Simulation summary

Task: estimate the DFT (LDA) result for neutral interstitial nitrogen in BaSrRhGe in R3m, No. 160 (28-atom simulation cell, with respect to the elemental phases) (remark: doubtful: it includes the strain energy of another functional's geometry).
Answer: formation energy 0.44 eV

Q: What does SevenNet-l3i5 (machine-learned potential) give for HfAuN in R-3m, No. 166?
A: The bulk modulus is 139 GPa.

Q: What does SevenNet-0 (machine-learned potential) give for mercury replacing indium (site 1 of 5) in ordered BaIn3.5Al0.5 in C222, No. 21 (1/21 substitution)?
A: The substitution energy is 0.04 eV.

Task: estimate the DFT (LDA) result for a neutral gallium vacancy defect in a sheet of RhGaSe3 (20-atom simulation cell, with respect to the elemental phases) (remark: doubtful: it includes the strain energy of another functional's geometry).
Answer: formation energy 2.77 eV

Task: estimate the PBEsol+DMFT result for MgScMoO4 in Imma, No. 74.
Answer: largest lasting moment of a d shell in the paramagnet 1.633 μB and largest instantaneous moment of a d shell 2.148 μB

Q: What does DFT-PBEsol give for a (100) film of Hf2Co2In (~7 Å thick, indexed on the ordered crystal's axes, outermost Co replaced by Ir)?
A: The mean distance to the nearest neighbour is 2.600 Å, the height between the outermost atoms is 5.657 Å and the distance from a replaced site to the nearest atom of the rest of the film is 2.586 Å.

Task: estimate the DFT-PBEsol result for the (110) surface of HgGeSb2 in I-42d (4.5 Å film).
Answer: surface energy 0.37 J/m²

Q: What does rVV10 give for a sheet of gold(I) iodide in C2/m, No. 12 (2L)?
A: The electron affinity is 3.48 eV.

Q: What does mBEEF give for rhodium replacing aluminum in RuAl2 in I4/mmm, No. 139 (1/18 substitution)?
A: The substitution energy is 0.50 eV.

Task: estimate the r2SCAN+SOC result for ZrIr2Cu in P4/mmm, No. 123.
Answer: density of states within about 0.4 eV of the Fermi level 0.691 states/eV per atom

Q: What does r2SCAN+D3(BJ) give for Ti5IrGa2 in I4/mmm, No. 139?
A: The volume is 15.2 Å³ per atom.

Task: estimate the SCAN result for Sr4HfTiO8 in Cmmm, No. 65 (remark: doubtful: it includes the strain energy of another functional's geometry).
Answer: energy of mixing from Sr2TiO4 and Sr2HfO4 in the I4/mmm structure 3.117 meV/atom